{"formula": "AlZn3", "sg": "No. 12", "xc": "optB88-vdW", "density of states within about 0.2 eV of the Fermi level [states/eV per atom]": 0.285, "mean Fermi velocity [10⁵ m/s]": 13.64, "shear modulus (Hill average) [GPa]": 20.52, "Young's modulus (Hill average) [GPa]": 56.32, "Poisson's ratio (Hill average)": 0.372, "longitudinal speed of sound in a polycrystal [km/s]": 4.079}
{"formula": "TaVC", "sg": "Cm", "xc": "DFT (r2SCAN)", "density of states within about 0.2 eV of the Fermi level [states/eV per atom]": 0.426}
{"formula": "Pt5SiAs", "sg": "No. 123", "xc": "hybrid DFT (HSE06)", "density of states within about 0.2 eV of the Fermi level [states/eV per atom]": 0.370}
{"formula": "TaMo2N3", "sg": "R32", "xc": "DFT (r2SCAN)", "density of states within about 0.2 eV of the Fermi level [states/eV per atom]": 0.507, "Drude plasma energy (mean over directions) [eV]": 5.784, "Drude plasma energy (in the basal plane) [eV]": 5.516, "Drude plasma energy (along c) [eV]": 6.287, "resistivity times mean free path, ρλ (mean over directions) [10⁻¹⁶ Ω m²]": 7.689, "resistivity times mean free path, ρλ (in the basal plane) [10⁻¹⁶ Ω m²]": 8.237}
{"formula": "PdTaS2", "sg": "No. 166", "case": "at the lattice parameters of VPdS2", "xc": "hybrid DFT (HSE06)", "density of states within about 0.2 eV of the Fermi level [states/eV per atom]": 0.211, "mean Fermi velocity [10⁵ m/s]": 6.772}
{"formula": "ZnAgIn", "sg": "No. 187", "xc": "DFT (r2SCAN)", "density of states within about 0.2 eV of the Fermi level [states/eV per atom]": 0.276, "mean Fermi velocity [10⁵ m/s]": 12.01}
{"formula": "AlIr2ZrCa", "sg": "No. 119", "xc": "WC", "density of states within about 0.2 eV of the Fermi level [states/eV per atom]": 0.503}
{"formula": "cubic perovskite FeSrO3", "sg": "No. 221", "case": "ε_biax = +3% in the (110) plane, all other strains zero", "xc": "LDA+SOC", "density of states within about 0.2 eV of the Fermi level [states/eV per atom]": 0.252, "largest spin moment on one atom [μB]": 2.772, "largest orbital moment on one atom, in size [μB]": 0.022, "expt.": "unstrained FeSrO3 (perovskite, Pm-3m): ordered moment 2.7 μB (for Fe, 77 K, helical spin structure)"}
{"formula": "Fe2Co", "sg": "I4/mmm", "case": "at 12 GPa", "xc": "DFT (r2SCAN)", "density of states within about 0.2 eV of the Fermi level [states/eV per atom]": 0.380, "mean Fermi velocity [10⁵ m/s]": 5.698, "spin polarisation near the Fermi level [%]": -28.32, "largest spin moment on one atom [μB]": 2.872}
{"formula": "Pt", "case": "ε_[001] = +3%, uniaxial", "xc": "hybrid DFT (HSE06)", "density of states within about 0.2 eV of the Fermi level [states/eV per atom]": 1.378, "mean Fermi velocity [10⁵ m/s]": 5.080, "energy relative to the unstrained cell [meV/atom]": 3.515, "uniaxial stress, positive in tension [GPa]": 2.814}
{"formula": "ThCr2Si2-type Ni2LaAs2", "case": "ε_biax = +1.5% in the (001) plane, all other strains zero", "xc": "SCAN", "density of states within about 0.2 eV of the Fermi level [states/eV per atom]": 0.509}
{"formula": "Cu2InSiS4", "sg": "No. 121", "case": "at the lattice parameters of AuCu2SiS4", "xc": "hybrid DFT (HSE06)", "density of states within about 0.2 eV of the Fermi level [states/eV per atom]": 0.219}
{"formula": "Hf2ZrSe2Te4", "sg": "P3m1", "case": "-0.8% uniaxial strain along [11-20]", "xc": "HSE06+D3(BJ)", "density of states within about 0.2 eV of the Fermi level [states/eV per atom]": 0.140, "energy relative to the unstrained cell [meV/atom]": 0.542, "uniaxial stress, positive in tension [GPa]": -0.653}
{"formula": "Al5Co4Ru", "sg": "No. 123", "xc": "WC", "density of states within about 0.2 eV of the Fermi level [states/eV per atom]": 0.373}
{"formula": "Co4IrSc", "sg": "No. 216", "xc": "DFT-PBEsol", "density of states within about 0.2 eV of the Fermi level [states/eV per atom]": 1.003, "spin polarisation near the Fermi level [%]": -64.46, "shear modulus (Hill average) [GPa]": 94.01, "Young's modulus (Hill average) [GPa]": 246.2, "elastic constant C11 [GPa]": 323.4, "elastic constant C12 [GPa]": 161.5}
{"formula": "Ti2SSeTe2", "sg": "No. 156", "xc": "rVV10", "density of states within about 0.2 eV of the Fermi level [states/eV per atom]": 0.490}
{"formula": "Zr2CAs", "sg": "No. 160", "case": "at the lattice parameters of Ti2CAs", "xc": "hybrid DFT (HSE06)", "density of states within about 0.2 eV of the Fermi level [states/eV per atom]": 0.454, "mean Fermi velocity [10⁵ m/s]": 5.305}
{"formula": "NiCuV", "sg": "No. 187", "case": "at the lattice parameters of VPtNi", "xc": "vdW-DF", "density of states within about 0.2 eV of the Fermi level [states/eV per atom]": 1.073, "mean Fermi velocity [10⁵ m/s]": 2.566}
{"formula": "Zn3PtMg2", "sg": "No. 166", "xc": "DFT-PBEsol", "density of states within about 0.2 eV of the Fermi level [states/eV per atom]": 0.261, "shear modulus (Hill average) [GPa]": 62.66, "Young's modulus (Hill average) [GPa]": 156.6, "elastic constant C11 [GPa]": 171.7, "elastic constant C12 [GPa]": 57.70, "elastic constant C13 [GPa]": 65.46}
{"formula": "GaTi2P", "sg": "No. 63", "case": "at the lattice parameters of Zr2GaP", "xc": "BEEF-vdW", "density of states within about 0.2 eV of the Fermi level [states/eV per atom]": 0.799}
{"formula": "MoZn2Ga", "sg": "P4/mmm", "xc": "BLYP", "density of states within about 0.2 eV of the Fermi level [states/eV per atom]": 0.773, "mean Fermi velocity [10⁵ m/s]": 2.825}
{"formula": "Ru2SrP2", "sg": "No. 139", "xc": "SOGGA", "density of states within about 0.2 eV of the Fermi level [states/eV per atom]": 0.326}
{"formula": "In3AlS4", "sg": "No. 221", "xc": "DFT-PBEsol", "remark": "doubtful", "density of states within about 0.2 eV of the Fermi level [states/eV per atom]": 0.460}
{"formula": "NbTaSi2C4", "sg": "No. 156", "xc": "HISS+SOC", "remark": "doubtful: the average over energy may be far from the value at the Fermi level itself, and can even change the other way", "density of states within about 0.2 eV of the Fermi level [states/eV per atom]": 0.201}